1. MgZnO$_{2}$ [Pmn2$_{1}$], at 10 GPa: PBEsol a-axis lattice constant 3.215 Å, b 5.491 Å, c lattice constant 5.032 Å, ρ 4.550 g/cm3, average nearest-neighbor distance ⟨d$_{NN}$⟩ 1.926 Å, shortest center-to-vertex distance in the Zn coordination polyhedron 1.934 Å
2. Ta$_{2}$TiMoS$_{8}$ [Pmm2]: PBE+D3(BJ) atomic volume 18.3 A^3/atom